According to CAM-B3LYP, RbScO2 (space group P63/mmc) (+2% uniaxial strain along [1-100]) (remark: without LO-TO splitting) has a highest-frequency Γ mode without LO–TO splitting of 616 cm-1. At the HISS+SOC level, BaIn2O4 (space group I41/amd) (remark: without LO-TO splitting) shows a highest-frequency Γ mode without LO–TO splitting of 633 cm-1. At the PBEsol level, ZrMgSi (space group P-6m2) (remark: without LO-TO splitting) shows a highest-frequency Γ mode without LO–TO splitting of 435 cm-1. According to PBEsol, Sr2ScNbO6 (space group R-3) (remark: without LO-TO splitting) has a highest-frequency Γ mode without LO–TO splitting of 809 cm-1.